First-principles data

Within r2SCAN, W₂Ta (space group No. 63) is found to have an electronic density of states near the Fermi level (within about 0.2 eV) of 0.409 states/eV per atom. Within LDA, Co₂RuSi₂ (space group No. 139) is found to have an electronic density of states near the Fermi level (within about 0.2 eV) of 1.264 states/eV per atom. NbTiN (space group No. 157) (cell parameters taken from NbVN) was studied in optB88-vdW, where its electronic density of states near the Fermi level (within about 0.2 eV) equals 0.452 states/eV per atom. KRuO₃ (space group No. 123) was studied in r2SCAN, where its electronic density of states near the Fermi level (within about 0.2 eV) equals 0.740 states/eV per atom, its orientationally averaged unscreened plasma frequency equals 5.066 eV, its in-plane Drude plasma frequency equals 5.105 eV, its intraband plasma frequency ω_p (E ∥ c) equals 4.988 eV, its direction-averaged ρλ equals 7.983 10⁻¹⁶ Ω m² and its ρλ figure of merit for basal-plane transport equals 7.911 10⁻¹⁶ Ω m². Pt₃SeS₃Te₂ (space group No. 156) (+2.4% biaxial strain parallel to (0001)) was studied in r2SCAN, where its electronic density of states near the Fermi level (within about 0.2 eV) equals 0.382 states/eV per atom. HfZr₂S₂Se₂Te₂ (space group No. 8) was studied in HLE17, where its electronic density of states near the Fermi level (within about 0.2 eV) equals 0.108 states/eV per atom. WNi2 (space group Immm) (+2% biaxial strain in the (001) plane) was studied in PBEsol, where its electronic density of states near the Fermi level (within about 0.2 eV) equals 0.620 states/eV per atom, its average Fermi velocity equals 4.185 10⁵ m/s, its strain-induced change in total energy equals 15.30 meV/atom and its mean biaxial stress (tension positive) equals 9.909 GPa. Within HSE06, TiPtRu2 (space group P4/mmm) (on the lattice of TiPtNi2) is found to have an electronic density of states near the Fermi level (within about 0.2 eV) of 0.700 states/eV per atom and an average Fermi velocity of 5.572 10⁵ m/s. NaMgLaAg (space group No. 216) was studied in N12-SX, where its electronic density of states near the Fermi level (within about 0.2 eV) equals 0.826 states/eV per atom and its average Fermi velocity equals 4.252 10⁵ m/s. Within WC, VWP2 (space group P-3m1) is found to have an electronic density of states near the Fermi level (within about 0.2 eV) of 0.458 states/eV per atom and an average Fermi velocity of 4.031 10⁵ m/s. Within r2SCAN, Zn₂CuAs (space group No. 225) is found to have an electronic density of states near the Fermi level (within about 0.2 eV) of 0.207 states/eV per atom, an average Fermi velocity of 8.505 10⁵ m/s, an orientationally averaged unscreened plasma frequency of 5.885 eV and a direction-averaged ρλ of 15.68 10⁻¹⁶ Ω m². TiMoInC (space group No. 186) was studied in PBEsol, where its electronic density of states near the Fermi level (within about 0.2 eV) equals 0.403 states/eV per atom, its VRH shear modulus G equals 109.0 GPa, its VRH Young's modulus equals 268.6 GPa, its second-order elastic constant C11 equals 317.4 GPa, its second-order elastic constant C12 equals 85.93 GPa and its second-order elastic constant C13 equals 102.5 GPa. Ta3Rh5 (space group Cmmm) (+1.6% biaxial strain in the (001) plane) was studied in PBEsol, where its electronic density of states near the Fermi level (within about 0.2 eV) equals 0.815 states/eV per atom, its strain-induced change in total energy equals 6.637 meV/atom and its mean biaxial stress (tension positive) equals 4.391 GPa. Within r²SCAN+SOC, WRhPt (space group No. 44) is found to have an electronic density of states near the Fermi level (within about 0.2 eV) of 0.578 states/eV per atom and an average Fermi velocity of 5.702 10⁵ m/s. Within sX-LDA, IrCu2Al4 (space group Cmmm) is found to have an electronic density of states near the Fermi level (within about 0.2 eV) of 0.211 states/eV per atom. Within HSE06, Ta₂WMoN₄ (space group No. 156) is found to have an electronic density of states near the Fermi level (within about 0.2 eV) of 0.271 states/eV per atom. Within HSE12, AgPt (space group No. 129) (cell parameters taken from RuPt) is found to have an electronic density of states near the Fermi level (within about 0.2 eV) of 0.323 states/eV per atom and an average Fermi velocity of 10.15 10⁵ m/s. Fe₇Al₂ (space group No. 164) was studied in LDA, where its electronic density of states near the Fermi level (within about 0.2 eV) equals 1.038 states/eV per atom, its spin polarisation in the vicinity of the Fermi level equals -3.99 % and its maximum local spin moment equals 2.175 Bohr magnetons. Within HSE06, In₃NAs₂ (space group No. 156) (-2% biaxial strain parallel to (10-10)) is found to have an electronic density of states near the Fermi level (within about 0.2 eV) of 0.062 states/eV per atom, a strain-induced change in total energy of 6.768 meV/atom and a mean biaxial stress (tension positive) of -2.362 GPa. MoSi (space group No. 63) was studied in LDA, where its electronic density of states near the Fermi level (within about 0.2 eV) equals 0.538 states/eV per atom and its average Fermi velocity equals 3.369 10⁵ m/s. Within LDA, tetragonal SrCuO₂ (biaxially strained by +1.6% in the (001) plane, cell otherwise fixed) is found to have an electronic density of states near the Fermi level (within about 0.2 eV) of 0.179 states/eV per atom, an average Fermi velocity of 6.724 10⁵ m/s, a strain-induced change in total energy of 8.390 meV/atom and a mean biaxial stress (tension positive) of 6.489 GPa. CoPd₂In₂ (space group No. 156) was studied in r2SCAN, where its electronic density of states near the Fermi level (within about 0.2 eV) equals 0.503 states/eV per atom, its spin polarisation in the vicinity of the Fermi level equals -25.62 % and its maximum local spin moment equals 1.933 Bohr magnetons. Within TM, ZrSSe (space group No. 166) (cell parameters taken from PtSSe) is found to have an electronic density of states near the Fermi level (within about 0.2 eV) of 0.102 states/eV per atom. Ti2AgPdGa2 (space group P-6m2) was studied in HSE06, where its electronic density of states near the Fermi level (within about 0.2 eV) equals 0.542 states/eV per atom. Within SCAN+rVV10, Sc₂AsO₂ (space group No. 139) is found to have an electronic density of states near the Fermi level (within about 0.2 eV) of 0.124 states/eV per atom. Within LDA, Pt₂Se₃Te (space group No. 156) is found to have an electronic density of states near the Fermi level (within about 0.2 eV) of 0.316 states/eV per atom. TaMoSe₃Te (space group No. 156) was studied in vdW-DF2, where its electronic density of states near the Fermi level (within about 0.2 eV) equals 0.575 states/eV per atom. Pt₂Ag₅ (space group No. 12) was studied in PBEsol, where its electronic density of states near the Fermi level (within about 0.2 eV) equals 0.335 states/eV per atom, its VRH shear modulus G equals 46.45 GPa, its VRH Young's modulus equals 126.8 GPa, its Poisson's ratio (Hill) equals 0.365, its v_L (polycrystal) equals 3.987 km/s and its transverse acoustic velocity v_T in polycrystalline form equals 1.840 km/s. Ag5Pd (space group R32) was studied in HSE03, where its electronic density of states near the Fermi level (within about 0.2 eV) equals 0.241 states/eV per atom. Ta₈Ir (space group No. 139) (cell parameters taken from V₈Ir) was studied in PBEsol, where its electronic density of states near the Fermi level (within about 0.2 eV) equals 0.486 states/eV per atom. Within PBEsol, TiMo (space group No. 35) is found to have an electronic density of states near the Fermi level (within about 0.2 eV) of 1.293 states/eV per atom, an orientationally averaged unscreened plasma frequency of 4.936 eV and a direction-averaged ρλ of 7.960 10⁻¹⁶ Ω m². YSc₃Cu₄ (space group No. 123) (cell parameters taken from YSc₃Pd₄) was studied in HSE06, where its electronic density of states near the Fermi level (within about 0.2 eV) equals 0.550 states/eV per atom.